{"compound": "GeTaVS₆", "system": "freestanding sheet", "method": "PBEsol", "theoretical smallest direct gap [eV]": 0.361}
{"compound": "trigonal Cd₂HgZn₃S₆", "space_group": "P3m1, no. 156", "method": "HSE06@PBE", "theoretical smallest direct gap [eV]": 1.714}
{"compound": "Cd2HfPbO6", "space_group": "I4/m", "method": "RPBE", "theoretical smallest direct gap [eV]": 0.935}
{"compound": "monoclinic In₂Au₂O₃S₃", "space_group": "C2, no. 5", "method": "PBEsol", "theoretical smallest direct gap [eV]": 0.874}
{"compound": "SrSnHf2O6", "space_group": "P4/mmm", "system": "at 4 GPa", "method": "r2SCAN", "theoretical smallest direct gap [eV]": 3.471}
{"compound": "trigonal ordered AlSe₀.₅S₀.₅", "space_group": "P3m1, no. 156", "system": "+1.6% biaxial strain in the (0001) plane", "method": "HSE06", "theoretical smallest direct gap [eV]": 2.944}
{"compound": "tetragonal KLiZnS₂", "space_group": "I4̄m2, no. 119", "method": "r2SCAN", "theoretical smallest direct gap [eV]": 3.180}
{"compound": "cubic Ag₂O", "system": "-0.8% biaxial strain in the (001) plane", "method": "HSE06", "theoretical smallest direct gap [eV]": 1.217, "observed": "unstrained Ag2O (Pn-3m): band gap = 1.2 eV (approximate value)"}
{"compound": "Sr3HfTi2O9", "space_group": "P4/mmm", "system": "+1% biaxial strain in the (100) plane, other dimensions held", "method": "PBEsol", "theoretical smallest direct gap [eV]": 2.021}
{"compound": "Be2ZnCdO4", "space_group": "Pm", "system": "-1% uniaxial strain along [100]", "method": "HSE06@PBE", "theoretical smallest direct gap [eV]": 3.084}
{"compound": "orthorhombic ordered Zr₀.₂₅Ti₀.₇₅O₂", "space_group": "Immm, no. 71", "method": "HSE06", "theoretical smallest direct gap [eV]": 3.615}
{"compound": "rhombohedral ordered Mg₀.₂Zn₀.₈S", "space_group": "R3m, no. 160", "system": "+1% biaxial strain in the (0001) plane", "method": "PBE+D3(BJ)", "theoretical smallest direct gap [eV]": 2.074}
{"compound": "MgZnPI", "space_group": "P3m1", "method": "PBEsol", "theoretical smallest direct gap [eV]": 0.770}
{"compound": "monoclinic Al₅BP₆", "space_group": "Cm, no. 8", "method": "PBEsol", "theoretical smallest direct gap [eV]": 1.393}
{"compound": "rhombohedral Hf₃Si₃N₈", "space_group": "R3, no. 146", "method": "HSE06@PBE", "theoretical smallest direct gap [eV]": 4.127}
{"compound": "GeBiSbTe4", "space_group": "R-3m", "method": "LDA", "theoretical smallest direct gap [eV]": 0.397, "observed": "band gap = 0.2 eV (trigonal)"}